formula; symmetry; case; method; N(E) within ~0.2 eV of EF [states/eV per atom]
CoV5; Cmmm; (010) surface plane, 12.2 Å slab; PBEsol; 1.327
Ga5IrZr3; P-62m; -; r²SCAN; 0.360